{"compound": "NiCu2Be2", "space_group": "I4/mmm, no. 139", "system": "(0 0 1) surface, slab: large", "method": "DFT (r2SCAN)", "r2SCAN-calculated hydrogen adsorption energy ΔE_H [eV]": -0.38, "CH3 adsorption energy (r2SCAN) [eV]": 0.78, "r²SCAN adsorption energy difference ΔE_H − ΔE_CH3 [eV]": -1.16}
{"compound": "Ti8Ta3C11", "space_group": "I4/mmm, no. 139", "system": "(0 0 1) surface, slab: large", "method": "DFT (r2SCAN)", "r2SCAN-calculated hydrogen adsorption energy ΔE_H [eV]": 0.43}
{"compound": "Pd3AsP3Se2", "space_group": "Pbcn, no. 60", "system": "(1 0 0) surface", "method": "DFT (r2SCAN)", "r2SCAN-calculated hydrogen adsorption energy ΔE_H [eV]": -0.62}
{"compound": "Mn3Ni8Ga5", "space_group": "Pm-3m", "system": "(110) surface, slab: large", "method": "DFT (r2SCAN)", "r2SCAN-calculated hydrogen adsorption energy ΔE_H [eV]": -0.79}
{"compound": "V3B4", "space_group": "Immm", "system": "(112) surface", "method": "DFT (r2SCAN)", "r2SCAN-calculated hydrogen adsorption energy ΔE_H [eV]": -0.72, "OH adsorption energy (r2SCAN) [eV]": -0.94, "r²SCAN adsorption energy difference ΔE_H − ΔE_OH [eV]": 0.21}
{"compound": "Ti2PtB3", "space_group": "P-3m1, no. 164", "system": "(0001) surface, slab: large", "method": "DFT (r2SCAN)", "r2SCAN-calculated hydrogen adsorption energy ΔE_H [eV]": -0.13, "OH adsorption energy (r2SCAN) [eV]": 0.73, "r²SCAN adsorption energy difference ΔE_H − ΔE_OH [eV]": -0.86}
{"compound": "Ni7Ga4Si3", "space_group": "R3, no. 146", "system": "slab: large", "method": "DFT (r2SCAN)", "r2SCAN-calculated hydrogen adsorption energy ΔE_H [eV]": -0.02, "r2SCAN-calculated sulfur adsorption energy ΔE_S [eV]": -1.26, "E_ads(H) − E_ads(S) (r2SCAN) [eV]": 1.23}
{"compound": "Sc2Zr3C3O3", "space_group": "P21/m, no. 11", "system": "(0 0 1) surface, slab: large", "method": "DFT (r2SCAN)", "r2SCAN-calculated hydrogen adsorption energy ΔE_H [eV]": -0.20}
{"compound": "V5Ge3", "space_group": "P63/mcm, no. 193", "system": "(0001) surface, slab: large", "method": "DFT (r2SCAN)", "r2SCAN-calculated hydrogen adsorption energy ΔE_H [eV]": -1.00, "r2SCAN-calculated nitrogen adsorption energy ΔE_N [eV]": -2.23, "E_ads(H) − E_ads(N) (r2SCAN) [eV]": 1.23}
{"compound": "Ir2Sn2Sb", "space_group": "P63/mmc, no. 194", "system": "(0001) surface, slab: large", "method": "DFT (r2SCAN)", "r2SCAN-calculated hydrogen adsorption energy ΔE_H [eV]": -0.08, "r2SCAN-calculated sulfur adsorption energy ΔE_S [eV]": -0.60, "E_ads(H) − E_ads(S) (r2SCAN) [eV]": 0.52}
{"compound": "RhPt2Cu", "space_group": "Cmmm, no. 65", "method": "DFT (r2SCAN)", "r2SCAN-calculated hydrogen adsorption energy ΔE_H [eV]": -0.58, "OOH adsorption energy (r2SCAN) [eV]": 3.35, "r²SCAN adsorption energy difference ΔE_H − ΔE_OOH [eV]": -3.93}
{"compound": "Ni4O3", "space_group": "P2/m, no. 10", "system": "(1 1 0) surface, slab: large", "method": "DFT (r2SCAN)", "r2SCAN-calculated hydrogen adsorption energy ΔE_H [eV]": -0.36, "r2SCAN-calculated sulfur adsorption energy ΔE_S [eV]": -1.85, "E_ads(H) − E_ads(S) (r2SCAN) [eV]": 1.49}
{"compound": "Cu3NiTe4", "space_group": "I-42m", "system": "(112) surface, slab: large", "method": "DFT (r2SCAN)", "r2SCAN-calculated hydrogen adsorption energy ΔE_H [eV]": 0.04, "OOH adsorption energy (r2SCAN) [eV]": 4.12, "r²SCAN adsorption energy difference ΔE_H − ΔE_OOH [eV]": -4.08}
{"compound": "Ti8Ir4PtAu3Zn2", "space_group": "Amm2, no. 38", "system": "(0 1 0) surface", "method": "DFT (r2SCAN)", "r2SCAN-calculated hydrogen adsorption energy ΔE_H [eV]": -0.92, "OH adsorption energy (r2SCAN) [eV]": -2.45, "r²SCAN adsorption energy difference ΔE_H − ΔE_OH [eV]": 1.53}
{"compound": "ScS", "space_group": "P63/mmc, no. 194", "system": "(10-10) surface", "method": "DFT (r2SCAN)", "r2SCAN-calculated hydrogen adsorption energy ΔE_H [eV]": -1.08, "NH2 adsorption energy (r2SCAN) [eV]": -2.05, "r²SCAN adsorption energy difference ΔE_H − ΔE_NH2 [eV]": 0.97}
{"compound": "CaCu2Ga5", "space_group": "Immm", "system": "(103) surface", "method": "DFT (r2SCAN)", "r2SCAN-calculated hydrogen adsorption energy ΔE_H [eV]": 0.00, "CO adsorption energy (r2SCAN) [eV]": -1.00, "r²SCAN adsorption energy difference ΔE_H − ΔE_CO [eV]": 1.00}